Calculated properties

trigonal Zr₁₀AlGaSi₆ [P3̄1m] was studied in PET-MAD-S 1.6 (machine-learned potential), where its average volume per atom equals 18.5 Å³/atom.
Within DFT-r2SCAN, Sr2Pd2Mg [C2/c] is found to have an average volume per atom of 25.8 Å³/atom.